InCu2BaSe2S2 (space group Fmm2, #42) by MACE-MPA-0 (machine-learned potential) -> maximum phonon frequency at Γ (simulation cell) 295.1 cm⁻¹, excess enthalpy over a mechanical mixture of I-42m BaCu2InS4 and I-42m BaCu2InSe4 4.502 meV atom⁻¹